When Sn₂Si₂Ge in R3m (under uniaxial strain of -0.8% in the [0001] direction) is calculated with PET-OMat-S (machine-learned potential), the minimum optical phonon frequency ω_min at the Γ point (imaginary modes negative) is 35.56 cm-1.

We ran r2SCAN meta-GGA on BaSrIn₄S₄Se₄ in C222 (at 4 gigapascals) and found that its calculated band-gap energy is 2.54 eV.